Relaxed structures from a DFT study of interstitial In near the interface of amorphous SiO2 on amorphous InGaZnO4 (model 2)

They can include metastable forms and reference structures, such as a clean host or a free molecule. Learned potentials proposed many of the starting structures, and made any amorphous part.

A periodic cell (Ga20In21O150Si35Zn20, charge +3), relaxed in r2SCAN:
246
Lattice="11 0 0 0 11 0 0 0 26.7144" pbc="T T T"
O 4.734 3.218 0.004
In 10.961 9.029 0.03
In 8.4 5.849 0.12
Zn 9.006 1.17 0.237
O 6.977 1.502 0.188
O 3.489 9.049 0.16
Zn 10.729 3.53 0.604
O 7.226 3.999 0.578
O 6.678 6.936 0.754
Zn 5.847 0.193 0.903
O 6.737 9.502 0.913
O 9.706 10.535 0.977
Ga 2.514 10.504 1.095
Zn 2.648 7.554 1.237
O 9.694 7.777 1.258
Zn 2.368 2.527 1.712
O 3.921 6.221 1.717
O 4.201 0.064 1.777
O 1.415 9.165 1.836
O 9.587 2.426 1.873
O 1.038 4.073 2.017
O 9.079 5.334 2.138
O 1.589 0.836 2.173
In 8.452 9.209 2.22
Zn 10.7 6.56 2.327
Zn 10.556 0.676 2.427
In 7.89 3.456 2.579
In 5.706 6.623 2.586
O 1.448 6.814 2.999
O 3.453 3.266 3.076
In 2.796 5.21 3.179
O 6.621 2.014 3.391
Ga 4.56 10.255 3.422
O 7.443 7.631 3.456
O 8.959 10.772 3.525
Ga 1.621 8.581 3.638
In 0.017 3.517 3.722
O 6.758 5.059 3.682
O 3.529 8.749 3.729
O 6.353 10.182 3.772
Ga 8.489 6 3.856
Zn 4.832 2.373 4.023
Zn 1.927 0.797 4.21
Ga 7.406 0.638 4.352
O 0.184 1.599 4.357
O 9.167 4.069 4.443
O 4.441 6.218 4.434
O 3.853 0.603 4.477
O 10.024 6.787 4.488
O 0.908 9.977 4.67
O 1.516 4.58 5.127
Zn 6.865 8.663 5.085
Zn 10.108 0.031 5.153
Ga 5.74 5.123 5.351
Ga 3.732 7.682 5.439
O 8.625 1.266 5.644
O 1.811 7.741 5.583
O 4.601 3.6 5.659
In 0.288 6.269 6.049
O 5.034 8.973 5.99
Ga 2.782 3.555 6.118
O 8.318 9.491 6.081
O 6.691 6.703 6.197
O 6.151 0.927 6.289
O 2.424 1.733 6.359
In 9.026 3.181 6.374
O 7.054 4.188 6.45
In 4.276 0.052 6.482
Ga 1.112 9.405 6.484
O 4.013 6.621 7.033
O 10.969 10.871 7.034
Zn 7.825 0.313 7.232
Zn 6.104 2.653 7.247
O 9.592 5.275 7.194
O 2.698 9.848 7.288
Ga 0.911 1.402 7.386
Ga 7.753 5.722 7.355
O 10.832 2.881 7.455
Zn 5.568 7.732 7.491
O 10.916 8.244 7.527
Ga 9.107 8.757 7.505
O 2.793 4.011 7.921
O 8.042 2.213 8.119
O 1.166 6.07 8.216
Ga 3.057 5.831 8.335
Zn 0.118 4.445 8.485
O 8.297 7.379 8.47
O 4.384 0.593 8.601
O 8.483 10.099 8.717
Zn 3.324 2.395 8.891
O 1.589 1.369 9.131
O 5.44 2.971 9.06
O 7.222 5.184 9.143
O 5.482 8.684 9.099
Ga 0.805 7.72 9.247
In 3.586 9.671 9.157
O 2.714 7.705 9.625
Zn 10.155 10.47 9.626
Ga 8.593 2.734 9.735
O 4.231 5.66 9.81
Ga 8.803 6.089 9.79
Ga 5.684 4.542 9.97
O 0.747 9.495 10.03
O 9.559 4.337 10.09
In 7.253 8.855 10.152
O 9.819 1.384 10.33
In 5.296 1.242 10.421
O 10.581 6.849 10.42
Ga 0.599 1.977 10.512
O 1.073 3.802 10.675
O 3.733 2.646 10.948
O 7.381 2.208 11.123
Ga 3.879 7.08 11.075
O 3.695 10.647 11.069
O 8.101 7.032 11.214
O 6.439 10.609 11.232
O 9.073 9.561 11.314
Ga 2.689 3.972 11.542
Zn 10.84 5.058 11.476
O 5.522 7.799 11.806
In 1.756 10.145 11.777
In 8.327 0.412 11.854
O 5.892 4.685 11.873
O 0.89 1.076 12.056
O 3.177 5.684 12.229
In 9.855 7.855 12.302
O 2.984 8.389 12.328
In 4.833 9.657 12.557
Zn 7.075 3.276 12.684
In 6.876 6.363 12.747
O 0.202 6.081 13.047
Zn 1.906 7.08 13.199
O 0.4 8.982 13.273
O 2.382 3.604 13.401
O 8.231 4.599 13.515
In 4.384 4.43 13.698
O 8.599 0.709 13.823
O 5.59 2.707 13.821
O 8.396 7.391 13.834
O 5.396 0.006 13.937
O 2.157 10.771 13.924
In 1.248 1.771 13.966
O 10.481 3.281 14.008
O 5.425 6.128 14.326
Si 0.958 9.875 14.536
Si 5.273 1.363 14.744
Si 9.149 3.949 14.689
In 0.886 4.785 14.7
O 10.897 0.063 14.973
Si 9.242 10.976 15.089
O 3.729 1.671 15.23
O 2.026 6.461 15.19
Si 8.137 8.034 15.303
O 8.953 9.405 15.255
O 3.936 8.131 15.403
O 6.525 8.218 15.449
O 8.179 3.064 15.595
Si 5.267 7.216 15.553
O 1.526 2.995 15.737
O 9.905 5.024 15.787
O 1.395 8.948 15.766
O 6.235 1.397 16.054
O 3.946 4.121 16.137
Si 2.475 7.78 16.071
Si 3.044 2.721 16.248
O 8.787 0.675 16.451
O 8.609 7.12 16.533
Si 7.699 1.853 16.572
O 5.183 6.342 16.9
Si 9.351 5.838 17.169
Si 4.685 4.9 17.431
O 2.636 7.641 17.642
O 2.986 2.12 17.699
O 5.926 4.038 17.909
O 8.358 4.901 17.985
O 7.762 2.325 18.102
O 10.538 6.304 18.14
O 0.637 0.893 18.418
Si 7.359 3.798 18.625
O 3.61 4.995 18.603
Si 1.882 1.881 18.858
Si 2.591 8.029 19.23
O 1.268 3.302 19.295
O 9.782 9.87 19.257
O 2.993 9.565 19.49
Si 10.774 0.131 19.591
Si 10.835 6.671 19.73
O 1.115 7.643 19.731
O 2.803 1.19 19.986
O 3.633 7.132 20.054
O 7.337 3.866 20.217
Si 3.77 5.535 20.151
O 9.868 1.224 20.39
O 9.649 7.527 20.422
O 0.085 5.28 20.526
Si 9.22 9.082 20.614
O 0.911 10.568 20.609
Si 2.509 10.703 20.555
Si 1.192 4.102 20.707
O 5.231 5.26 20.698
O 2.619 4.814 21.008
O 7.634 9.126 20.975
Si 6.427 4.473 21.427
Si 9.332 0.666 21.831
O 0.928 2.98 21.836
O 9.773 10.057 21.84
O 7.711 0.609 21.928
O 3.134 10.612 22.007
Si 7.173 10.079 22.242
O 5.772 3.275 22.28
O 7.265 5.498 22.31
O 5.582 9.937 22.327
O 9.996 1.579 22.979
Si 4.344 10.662 23.058
Si 0.418 2.325 23.221
O 9.567 5.021 23.438
O 8.747 7.441 23.372
O 4.846 1.13 23.492
Si 8.205 5.915 23.558
Si 5.26 2.67 23.668
O 7.789 9.781 23.72
O 1.349 1.264 24.046
O 3.905 3.405 24.23
O 0.425 3.514 24.298
O 0.892 6.04 24.303
Si 8.817 8.707 24.38
O 3.811 9.92 24.38
Si 10.727 4.934 24.532
O 6.427 2.892 24.787
O 3.177 7.348 24.827
O 10.266 9.2 24.822
O 7.524 5.683 24.975
Si 2.01 6.387 25.416
O 5.538 8.345 25.447
Si 3.953 8.667 25.373
Si 1.179 1.281 25.672
Si 3.428 3.554 25.76
O 8.12 8.238 25.803
O 2.69 4.974 25.968
O 10.205 4.949 26.093
O 10.763 1.842 26.236
O 2.361 2.366 26.297
O 1.496 10.814 26.273
Si 6.347 2.966 26.406
Si 6.689 8.275 26.543
O 1.262 7.167 26.626

A periodic cell (Ga20In21O150Si35Zn20, charge +1), relaxed in r2SCAN:
246
Lattice="11 0 0 0 11 0 0 0 26.7144" pbc="T T T"
O 4.745 3.228 0.015
In 10.987 9.059 0.041
In 8.447 5.883 0.147
O 3.505 9.069 0.112
Zn 9.031 1.2 0.247
O 7 1.53 0.194
Zn 10.748 3.548 0.619
O 7.232 4.035 0.596
O 6.69 6.966 0.735
Zn 5.892 0.23 0.941
O 6.774 9.534 0.902
O 9.738 10.566 0.988
Ga 2.548 10.524 1.076
Zn 2.675 7.571 1.214
O 9.711 7.81 1.256
Zn 2.372 2.549 1.738
O 3.961 6.245 1.681
O 4.235 0.059 1.764
O 9.577 2.44 1.819
O 1.446 9.183 1.798
O 1.05 4.081 2.026
O 1.631 0.845 2.142
O 9.116 5.36 2.124
In 8.475 9.263 2.243
Zn 10.579 0.731 2.446
Zn 10.717 6.612 2.358
In 7.926 3.479 2.598
In 5.735 6.664 2.577
O 1.499 6.849 2.945
O 3.509 3.311 3.037
In 2.839 5.249 3.164
O 6.645 2.038 3.38
O 7.486 7.672 3.436
Ga 4.61 10.273 3.424
O 8.97 10.831 3.543
Ga 1.665 8.606 3.611
O 6.788 5.103 3.663
O 3.576 8.762 3.669
O 6.408 10.223 3.749
In 0.075 3.591 3.792
Ga 8.515 6.027 3.851
Zn 4.865 2.413 4.019
Zn 1.965 0.81 4.201
O 0.212 1.627 4.267
Ga 7.404 0.701 4.431
O 9.181 4.106 4.421
O 4.481 6.266 4.397
O 10.078 6.815 4.428
O 3.904 0.633 4.451
O 0.969 10.011 4.611
Zn 10.111 0.091 5.145
O 1.569 4.647 5.072
Zn 6.94 8.72 5.091
Ga 5.772 5.189 5.349
Ga 3.772 7.739 5.404
O 1.849 7.781 5.544
O 4.627 3.66 5.62
O 8.668 1.368 5.665
O 5.058 9.049 5.934
Ga 2.817 3.599 6.055
In 0.262 6.361 6.092
O 6.753 6.808 6.133
O 8.348 9.584 6.117
O 6.201 1 6.246
O 2.467 1.777 6.265
In 9.055 3.292 6.423
O 7.059 4.288 6.442
Ga 1.147 9.445 6.447
In 4.323 0.118 6.479
O 0.006 10.909 6.914
O 4.101 6.666 6.965
O 9.607 5.339 7.11
Zn 7.886 0.43 7.296
Ga 0.95 1.41 7.31
Zn 6.162 2.73 7.275
O 10.97 2.963 7.257
Ga 7.817 5.858 7.329
O 2.729 9.914 7.256
Zn 5.631 7.817 7.444
O 10.927 8.304 7.48
Ga 9.131 8.878 7.579
O 2.779 4.108 7.851
O 8.038 2.34 8.132
O 1.215 6.172 8.118
Ga 3.098 5.982 8.287
Zn 0.695 4.303 8.379
O 8.359 7.443 8.478
O 4.472 0.644 8.592
O 8.429 10.161 8.782
Zn 3.368 2.483 8.857
O 1.71 1.371 8.998
O 5.488 8.761 9.033
O 5.395 3.069 9.051
O 7.235 5.308 9.053
In 3.607 9.75 9.143
Ga 0.723 7.748 9.252
O 2.665 7.801 9.565
O 4.256 5.76 9.735
Ga 8.598 2.727 9.82
Ga 5.73 4.668 9.895
Ga 8.808 6.089 9.857
O 9.954 1.508 10.016
Zn 9.902 10.574 10.026
O 0.479 9.44 10.123
In 7.178 8.908 10.2
O 1.082 3.852 10.275
Ga 0.677 1.994 10.361
O 10.559 6.804 10.402
In 5.241 1.333 10.476
O 9.296 4.348 10.457
O 3.601 2.64 10.919
Ga 3.76 7.092 11.037
O 7.359 2.082 11.101
O 3.539 10.646 11.053
O 8.065 7.126 11.232
O 6.157 10.563 11.278
Ga 2.568 3.983 11.534
Zn 10.862 4.916 11.524
O 8.812 9.713 11.528
O 6.036 4.755 11.74
O 5.4 7.781 11.752
In 1.623 10.108 11.754
O 0.748 1.007 11.893
O 2.879 5.755 12.035
In 9.778 7.918 12.335
O 2.835 8.376 12.339
In 7.705 0.354 12.388
Zn 7.016 3.318 12.635
In 4.616 9.588 12.576
O 1.263 3.687 12.822
In 6.846 6.433 12.77
O 10.976 6.17 13.057
Zn 1.755 7.032 13.172
O 0.304 9.052 13.331
O 6.218 1.757 13.478
In 4.377 4.465 13.652
O 8.069 4.568 13.714
In 0.905 1.776 13.796
O 8.299 7.542 13.927
O 2.08 10.854 13.877
O 8.702 0.471 14.086
O 5.363 10.454 14.226
O 10.22 3.068 14.279
O 5.484 6.263 14.346
In 0.701 4.758 14.592
Si 0.978 9.897 14.572
Si 5.493 0.975 14.72
Si 8.953 3.859 14.87
O 4.048 1.673 15.055
O 10.962 0.027 15.198
O 1.912 6.407 15.179
O 1.777 3.016 15.32
Si 9.334 10.855 15.395
Si 8.094 8.011 15.474
O 3.897 8.069 15.464
Si 5.277 7.236 15.632
O 6.512 8.268 15.72
O 9.031 9.3 15.681
O 7.973 3.048 15.839
O 1.442 8.931 15.758
O 9.85 4.931 15.877
Si 3.188 2.63 16.023
O 6.335 1.065 16.124
Si 2.43 7.69 16.064
O 4.046 3.999 16.277
O 8.475 6.932 16.615
O 8.915 0.698 16.693
Si 7.674 1.725 16.736
O 5.143 6.304 16.943
Si 9.338 5.744 17.25
O 2.825 1.909 17.392
Si 4.716 4.851 17.491
O 2.542 7.534 17.654
O 6.001 4.113 18.05
O 8.515 4.726 18.161
O 10.534 6.323 18.157
O 7.617 2.192 18.277
O 0.584 0.83 18.369
Si 1.878 1.8 18.68
Si 7.391 3.72 18.745
O 3.635 4.92 18.667
O 1.338 3.233 19.203
Si 2.572 7.955 19.226
O 9.819 9.791 19.285
O 2.988 9.492 19.47
Si 10.779 0.088 19.577
Si 10.844 6.614 19.749
O 2.859 1.128 19.776
O 1.115 7.594 19.805
O 3.625 7.082 20.068
Si 3.778 5.486 20.185
O 7.372 3.829 20.339
O 9.859 1.174 20.368
O 0.102 5.181 20.474
O 9.666 7.458 20.483
Si 2.549 10.701 20.468
Si 1.224 4.008 20.631
Si 9.255 9.022 20.645
O 0.95 10.597 20.598
O 5.228 5.247 20.781
O 2.617 4.745 21.021
O 7.665 9.083 20.997
Si 6.428 4.458 21.495
Si 9.351 0.632 21.82
O 0.948 2.871 21.75
O 7.731 0.581 21.913
O 9.805 10.025 21.853
O 3.205 10.717 21.916
Si 7.194 10.058 22.24
O 5.772 3.24 22.317
O 5.603 9.924 22.311
O 7.239 5.503 22.382
O 10.015 1.553 22.96
Si 4.361 10.662 23.024
Si 0.446 2.295 23.174
O 9.583 5.035 23.426
O 8.77 7.451 23.382
O 4.889 1.093 23.555
Si 8.227 5.928 23.585
Si 5.274 2.646 23.708
O 7.808 9.785 23.723
O 1.374 1.257 24.029
O 3.912 3.381 24.244
O 0.46 3.521 24.206
O 0.924 6.037 24.283
O 3.772 9.861 24.284
Si 8.845 8.722 24.386
Si 10.758 4.928 24.505
O 6.442 2.914 24.811
O 3.233 7.312 24.823
O 10.294 9.217 24.822
O 7.571 5.702 25.011
Si 3.976 8.665 25.339
Si 2.034 6.385 25.406
O 5.573 8.401 25.424
Si 1.193 1.291 25.657
Si 3.438 3.549 25.774
O 8.147 8.262 25.803
O 2.696 4.968 25.967
O 10.24 4.936 26.064
O 10.778 1.868 26.196
O 2.373 2.366 26.288
O 1.512 10.825 26.253
Si 6.365 2.994 26.433
Si 6.714 8.309 26.537
O 1.287 7.185 26.596

A periodic cell (Ga20In21O150Si35Zn20, net moment 1 μB), relaxed in r2SCAN:
246
Lattice="11 0 0 0 11 0 0 0 26.7144" pbc="T T T"
O 4.747 3.223 0.002
In 10.988 9.057 0.039
O 3.501 9.068 0.105
Zn 9.029 1.192 0.241
O 6.998 1.527 0.177
In 8.454 5.892 0.154
Zn 10.741 3.543 0.626
O 7.23 4.038 0.586
O 6.689 6.974 0.723
O 6.781 9.546 0.895
Zn 5.905 0.247 0.982
O 9.741 10.559 0.978
Ga 2.546 10.526 1.075
Zn 2.671 7.572 1.218
O 9.706 7.797 1.236
O 3.963 6.247 1.67
O 4.231 0.055 1.762
O 9.557 2.428 1.793
Zn 2.362 2.549 1.752
O 1.441 9.183 1.788
O 1.041 4.072 2.026
O 1.627 0.843 2.133
O 9.112 5.354 2.118
In 8.478 9.26 2.244
Zn 10.569 0.738 2.448
Zn 10.71 6.611 2.366
In 7.923 3.475 2.596
In 5.733 6.669 2.574
O 1.501 6.851 2.927
O 3.54 3.325 2.996
In 2.846 5.252 3.166
O 6.638 2.024 3.353
O 7.487 7.67 3.426
Ga 4.605 10.27 3.428
O 8.966 10.838 3.532
Ga 1.661 8.604 3.611
O 6.781 5.101 3.656
O 3.572 8.759 3.654
O 6.407 10.222 3.735
In 0.085 3.607 3.819
Ga 8.509 6.021 3.853
Zn 4.862 2.414 4.013
Zn 1.957 0.811 4.209
O 0.203 1.629 4.25
O 3.901 0.636 4.444
Ga 7.395 0.702 4.431
O 9.171 4.107 4.412
O 4.479 6.27 4.393
O 10.079 6.814 4.411
O 0.961 10.015 4.603
Zn 10.101 0.09 5.144
O 1.587 4.654 5.062
Zn 6.939 8.719 5.087
Ga 5.767 5.193 5.348
Ga 3.77 7.741 5.403
O 1.851 7.787 5.529
O 4.625 3.658 5.609
O 8.667 1.378 5.656
O 5.056 9.053 5.92
Ga 2.82 3.601 6.06
In 0.256 6.372 6.093
O 6.75 6.817 6.123
O 8.358 9.59 6.093
O 6.203 1.004 6.23
O 2.457 1.779 6.247
In 9.05 3.303 6.424
O 7.05 4.296 6.444
Ga 1.146 9.453 6.442
In 4.321 0.125 6.479
O 0.005 10.918 6.911
O 4.104 6.666 6.964
O 9.595 5.349 7.105
O 10.976 2.978 7.238
O 2.729 9.914 7.249
Zn 7.887 0.446 7.293
Ga 0.949 1.42 7.31
Zn 6.158 2.733 7.279
Ga 7.808 5.87 7.329
Zn 5.627 7.829 7.443
O 10.928 8.307 7.465
Ga 9.135 8.889 7.562
O 2.783 4.112 7.853
O 8.038 2.352 8.13
O 1.215 6.178 8.116
Ga 3.099 5.992 8.294
Zn 0.696 4.309 8.377
O 8.358 7.462 8.474
O 4.471 0.653 8.586
O 8.441 10.181 8.762
Zn 3.384 2.491 8.863
O 1.717 1.391 8.993
O 5.486 8.775 9.032
O 5.406 3.07 9.061
O 7.222 5.337 9.055
In 3.598 9.759 9.146
Ga 0.73 7.757 9.247
O 2.674 7.792 9.561
Ga 8.606 2.739 9.818
O 4.243 5.745 9.751
Ga 5.731 4.672 9.903
Ga 8.802 6.11 9.854
O 9.966 1.521 9.994
Zn 9.934 10.582 9.991
O 0.521 9.463 10.094
In 7.196 8.927 10.179
O 1.074 3.869 10.281
Ga 0.686 2.003 10.363
O 9.292 4.368 10.448
O 10.56 6.823 10.403
In 5.238 1.324 10.489
O 3.597 2.655 10.925
Ga 3.757 7.097 11.041
O 7.389 2.094 11.117
O 3.553 10.667 11.062
O 8.066 7.143 11.24
O 6.189 10.558 11.292
Ga 2.568 4.007 11.521
Zn 10.858 4.95 11.501
O 8.862 9.731 11.509
O 6.045 4.76 11.75
O 5.394 7.768 11.761
In 1.632 10.119 11.761
O 0.741 1.01 11.894
O 2.872 5.771 12.051
In 9.775 7.932 12.341
O 2.837 8.396 12.341
In 7.766 0.37 12.366
In 4.645 9.591 12.564
Zn 7.004 3.315 12.65
O 1.293 3.686 12.835
In 6.844 6.446 12.774
O 10.972 6.167 13.058
Zn 1.741 7.064 13.172
O 0.32 9.037 13.355
O 6.227 1.737 13.484
In 4.382 4.484 13.649
In 0.931 1.789 13.795
O 8.056 4.544 13.758
O 2.038 10.889 13.916
O 8.3 7.541 13.952
O 8.527 0.25 14.189
O 10.208 3.02 14.244
O 5.281 10.451 14.262
O 5.492 6.289 14.365
In 0.709 4.769 14.575
Si 0.95 9.909 14.597
Si 5.474 0.972 14.717
Si 8.964 3.812 14.874
O 4.035 1.706 15.031
O 10.893 -0.001 15.215
O 1.904 6.434 15.182
O 1.766 3.043 15.353
Si 8.095 7.954 15.513
O 3.896 8.095 15.48
Si 9.287 10.748 15.47
Si 5.274 7.261 15.645
O 6.523 8.276 15.761
O 1.445 8.961 15.789
O 9.088 9.182 15.82
O 8.019 2.987 15.867
O 9.883 4.876 15.883
Si 3.191 2.649 16.021
O 6.286 1.074 16.141
Si 2.428 7.71 16.067
O 4.064 4.001 16.3
O 8.403 6.802 16.613
O 8.854 0.609 16.758
Si 7.647 1.678 16.755
O 5.112 6.334 16.96
Si 9.35 5.68 17.251
O 2.838 1.904 17.386
Si 4.734 4.868 17.496
O 2.537 7.529 17.658
O 6.06 4.184 18.033
O 10.525 6.332 18.141
O 8.605 4.631 18.196
O 7.56 2.159 18.294
O 0.59 0.832 18.361
Si 1.887 1.801 18.667
Si 7.406 3.697 18.75
O 3.665 4.899 18.687
O 1.346 3.233 19.194
Si 2.567 7.952 19.224
O 9.827 9.789 19.278
O 2.986 9.489 19.473
Si 10.782 0.09 19.567
Si 10.838 6.613 19.734
O 2.863 1.128 19.769
O 1.109 7.595 19.805
O 3.618 7.079 20.07
Si 3.782 5.485 20.197
O 7.362 3.82 20.343
O 9.856 1.174 20.354
O 0.101 5.179 20.456
O 9.661 7.457 20.473
Si 2.55 10.703 20.465
Si 1.223 4.007 20.622
Si 9.256 9.022 20.636
O 0.95 10.605 20.594
O 5.226 5.26 20.812
O 2.612 4.745 21.023
O 7.665 9.086 20.985
Si 6.427 4.454 21.502
O 0.943 2.868 21.737
Si 9.35 0.634 21.808
O 9.805 10.027 21.842
O 7.729 0.583 21.897
O 3.208 10.722 21.911
Si 7.195 10.06 22.23
O 5.768 3.231 22.313
O 5.604 9.925 22.302
O 7.248 5.491 22.387
O 10.012 1.556 22.947
Si 4.362 10.659 23.021
Si 0.446 2.294 23.166
O 9.596 5.045 23.418
O 8.765 7.457 23.369
O 4.893 1.088 23.555
Si 8.237 5.93 23.585
Si 5.273 2.643 23.709
O 7.814 9.793 23.709
O 1.371 1.253 24.016
O 3.909 3.376 24.236
O 0.465 3.523 24.191
O 0.935 6.035 24.275
O 3.767 9.852 24.271
Si 8.847 8.726 24.379
Si 10.767 4.929 24.504
O 6.445 2.919 24.802
O 3.244 7.306 24.815
O 10.298 9.212 24.811
O 7.586 5.706 25.012
Si 3.978 8.663 25.337
Si 2.043 6.384 25.402
O 5.577 8.413 25.416
Si 1.192 1.289 25.649
Si 3.436 3.543 25.77
O 8.144 8.274 25.791
O 2.701 4.965 25.959
O 10.246 4.933 26.057
O 10.776 1.867 26.177
O 1.516 10.823 26.241
O 2.37 2.363 26.273
Si 6.368 2.993 26.427
Si 6.715 8.32 26.534
O 1.293 7.188 26.583

A periodic cell (Ga20In21O150Si35Zn20, charge +1), relaxed in r2SCAN:
246
Lattice="11 0 0 0 11 0 0 0 26.7144" pbc="T T T"
In 0.021 9.022 0.047
O 7.012 1.461 0.143
In 8.417 5.806 0.075
Zn 9.041 1.147 0.213
O 3.565 9.009 0.195
O 7.253 3.968 0.534
Zn 10.738 3.514 0.593
O 6.701 6.903 0.738
O 6.824 9.488 0.89
Zn 5.925 0.181 0.962
O 9.763 10.53 0.959
Ga 2.573 10.498 1.094
Zn 2.686 7.533 1.252
O 9.753 7.788 1.26
Zn 2.371 2.535 1.7
O 3.975 6.189 1.684
O 4.257 0.045 1.77
O 9.565 2.4 1.772
O 1.455 9.169 1.807
O 1.041 4.068 1.991
O 1.648 0.83 2.131
O 9.098 5.32 2.058
In 8.517 9.2 2.234
Zn 10.743 6.543 2.305
Zn 10.592 0.702 2.401
In 7.908 3.428 2.544
In 5.726 6.644 2.584
O 1.513 6.822 2.935
O 3.494 3.266 3.023
In 2.84 5.209 3.162
O 6.624 1.967 3.299
O 7.479 7.621 3.429
Ga 4.593 10.225 3.421
O 8.966 10.785 3.499
O 6.765 5.053 3.625
Ga 1.669 8.583 3.614
O 3.58 8.709 3.673
O 6.388 10.148 3.739
In 0.063 3.571 3.753
Ga 8.515 5.98 3.784
Zn 4.852 2.342 3.983
Zn 1.953 0.819 4.208
O 0.173 1.605 4.208
O 9.149 4.066 4.339
O 10.087 6.769 4.343
Ga 7.391 0.63 4.352
O 4.44 6.217 4.431
O 3.895 0.578 4.453
O 0.963 10.002 4.602
O 1.559 4.63 5.023
Zn 10.106 0.079 5.103
Zn 6.899 8.653 5.093
Ga 5.758 5.123 5.301
Ga 3.749 7.678 5.453
O 1.839 7.777 5.529
O 8.626 1.318 5.582
O 4.623 3.595 5.578
Ga 2.794 3.558 6.014
In 0.292 6.352 5.993
O 5.035 8.984 5.965
O 6.657 6.756 6.108
O 8.323 9.562 6.06
O 6.166 0.954 6.195
O 2.381 1.748 6.172
In 8.979 3.232 6.312
O 7.049 4.25 6.415
Ga 1.137 9.494 6.438
In 4.315 0.043 6.475
O 9.562 5.356 6.936
O 10.984 10.955 6.895
O 3.987 6.661 7.088
Zn 7.84 0.389 7.22
Zn 6.106 2.682 7.203
O 10.889 3.022 7.176
Ga 0.89 1.496 7.287
Ga 7.764 5.834 7.278
O 2.714 9.881 7.283
O 10.933 8.337 7.431
Zn 5.58 7.738 7.494
Ga 9.132 8.88 7.512
O 2.793 4.019 7.784
O 8.002 2.264 8.056
O 1.099 6.126 8.132
Zn 10.907 4.554 8.334
Ga 2.942 5.8 8.291
O 8.339 7.426 8.335
O 4.476 0.597 8.579
O 8.452 10.167 8.725
Zn 3.376 2.445 8.811
O 1.662 1.475 8.956
O 5.388 3.064 8.962
O 7.026 5.458 9.027
O 5.478 8.743 9.053
Ga 0.715 7.855 9.187
In 3.599 9.728 9.177
Ga 8.592 2.742 9.709
O 9.464 4.452 9.722
O 2.598 7.839 9.673
Ga 5.57 4.677 9.807
Ga 8.694 6.206 9.779
O 3.871 5.542 9.914
Zn 9.961 10.699 9.895
O 10.014 1.633 10.018
O 0.525 9.568 10.044
In 7.181 9.015 10.162
O 10.465 6.964 10.259
In 5.287 1.309 10.448
Ga 0.745 2.188 10.353
O 1.301 3.947 10.714
O 3.645 2.534 10.839
O 7.385 2.154 11.064
O 3.573 10.634 11.091
Zn 0.138 5.373 11.236
Ga 3.574 7.173 11.194
O 7.925 7.194 11.151
O 6.206 10.57 11.333
O 8.868 9.842 11.42
Ga 3.083 4.144 11.464
O 5.602 4.709 11.661
In 1.61 10.175 11.743
O 0.875 1.146 11.844
O 5.254 7.781 11.822
O 2.822 5.848 12.299
In 9.638 8.089 12.301
In 7.786 0.454 12.388
O 2.773 8.483 12.482
Zn 6.607 3.358 12.627
In 6.612 6.357 12.696
In 4.642 9.655 12.669
O 10.832 6.46 12.907
In 9.488 4.409 12.959
O 6.032 1.689 13.309
O 2.989 3.5 13.338
Zn 1.458 7.327 13.407
O 0.328 9.209 13.374
In 1.577 2.041 13.52
O 7.553 4.681 13.626
O 8.142 7.518 13.765
O 2.081 0.049 13.927
O 10.85 3.179 14.153
O 8.525 10.886 14.154
In 3.471 5.231 14.283
O 5.366 10.487 14.395
O 5.26 6.292 14.453
Si 0.994 10.074 14.622
Si 5.561 1.049 14.739
O 2.257 6.676 15.162
O 4.103 1.661 15.29
Si 8.371 7.55 15.366
O 10.844 10.909 15.382
Si 9.29 10.39 15.456
O 9.35 8.788 15.673
O 1.731 9.14 15.703
O 6.707 1.52 15.825
O 1.483 2.479 15.812
Si 10.825 3.041 15.764
Si 5.421 7.157 15.838
O 4.256 8.283 15.848
O 9.094 6.238 15.979
O 6.895 7.745 16.029
O 9.425 2.288 16.101
Si 2.689 7.932 16.131
Si 3.096 2.465 16.246
O 3.714 4.025 16.271
O 10.805 4.391 16.644
Si 8.092 1.496 16.691
O 8.596 10.974 16.799
O 5.062 6.144 17.043
Si 9.671 5.413 17.246
Si 4.65 4.676 17.512
O 3.057 1.901 17.724
O 2.504 7.639 17.691
O 5.954 3.805 17.789
O 8.454 4.631 17.948
O 7.814 2.095 18.16
O 10.367 6.376 18.327
O 0.671 0.842 18.516
Si 7.378 3.595 18.553
O 3.709 4.725 18.792
Si 1.966 1.79 18.913
O 1.391 3.24 19.321
Si 2.564 7.96 19.273
O 9.847 9.79 19.382
O 2.98 9.489 19.573
Si 10.803 0.082 19.686
Si 10.821 6.628 19.867
O 1.131 7.562 19.879
O 3.656 7.042 20.006
O 2.866 1.113 20.066
O 7.257 3.775 20.138
Si 3.806 5.463 20.24
O 9.868 1.175 20.453
O 0.097 5.18 20.561
Si 2.533 10.633 20.635
Si 1.24 4.04 20.733
O 9.706 7.489 20.662
Si 9.268 9.041 20.747
O 0.935 10.558 20.727
O 5.253 5.296 20.863
O 2.627 4.795 21.112
O 7.673 9.105 21.06
Si 6.474 4.413 21.408
O 0.959 2.885 21.823
Si 9.342 0.652 21.909
O 7.723 0.588 22.017
O 9.794 10.05 21.958
O 3.158 10.518 22.082
O 7.417 5.389 22.241
O 5.829 3.212 22.264
Si 7.202 10.051 22.322
O 5.614 9.894 22.397
O 10.005 1.592 23.036
Si 4.374 10.627 23.113
Si 0.458 2.294 23.236
O 9.679 5.018 23.406
O 8.77 7.411 23.363
O 4.857 1.111 23.491
Si 8.287 5.861 23.517
Si 5.296 2.644 23.655
O 7.818 9.743 23.797
O 1.388 1.22 24.034
O 3.95 3.401 24.206
O 0.526 3.51 24.279
O 0.98 6.033 24.285
Si 8.866 8.652 24.402
Si 10.818 4.926 24.519
O 3.859 9.925 24.457
O 6.47 2.856 24.76
O 3.257 7.333 24.831
O 10.316 9.14 24.83
O 7.578 5.599 24.913
Si 2.083 6.377 25.415
O 5.61 8.335 25.439
Si 4.023 8.644 25.411
Si 1.231 1.251 25.664
Si 3.471 3.53 25.742
O 8.18 8.136 25.81
O 2.75 4.957 25.958
O 10.262 4.94 26.06
O 10.813 1.82 26.198
O 2.405 2.347 26.264
O 1.564 10.786 26.253
Si 6.385 2.923 26.379
Si 6.749 8.248 26.55
O 1.322 7.155 26.609
O 4.775 3.178 26.688
